Calculated properties

According to r2SCAN, Ga4PAs2Bi (space group Amm2) has a volume per atom of 24.3 A^3/atom.